DFT-r2SCAN run on CuAl₂O₄ spinel, Cu_Al× center, 28-atom supercell, elemental reference states finished: defect formation energy = 6.5 eV
DFT (LDA) run on CaMg₁₄Zr (P4/mmm, #123), Oᵢ× center, 32-atom supercell, elemental reference states (remark: doubtful: it includes the strain energy of another functional's geometry) finished: defect formation energy = -5.0 eV